First-principles data

cesium potassium rhodium fluoride (Cs2KRhF6) (#225)
functional: DFT (r2SCAN)
remark: without LO-TO splitting
highest Γ-point phonon frequency: 536 1/cm

lithium palladium arsenide (LiPd5As) (#123)
functional: hybrid DFT (HSE06)
calculated bandgap energy: 0.0 eV

Ge3Si5 (R3m), +0.8% uniaxial strain along [0001]
functional: DFT (r2SCAN)
ΔE vs. the undeformed cell: 0.750 meV per atom
σ_uniaxial (tensile > 0): 1.423 GPa

AlBN2 (#115), at a pressure of 7.5 GPa
functional: hybrid DFT (HSE06)
calculated bandgap energy: 4.4 eV

Bi3SnIn2Au4Sb2 (#121)
functional: PET-MAD-S 1.6 (machine-learned potential)
formation energy from the elements: 0.0 eV atom⁻¹

YCu3Ga2 intermetallic (#65)
functional: DFT (PBEsol)
electronic DOS in a window of about ±0.2 eV centered on the Fermi energy: 0.356 states/eV per atom
polycrystalline shear modulus in the Voigt-Reuss-Hill approximation: 60.64 GPa
modulus of elasticity (Hill average): 155.3 GPa
direction-averaged ωp: 5.700 eV
direction-averaged resistivity scaling figure of merit (ρ0λ): 11.45 10⁻¹⁶ Ω m²
ν_VRH: 0.281

PtNi7 intermetallic (#225)
functional: EAM (force field)
cell volume per atom: 11 A^3/atom

manganese cobalt nickel telluride (MnCoNi2Te8) (#12)
functional: hybrid DFT (HSE06)
remark: not the ground state; doubtful: it includes the strain energy of another functional's geometry
formation energy from the elements: -0.3 eV atom⁻¹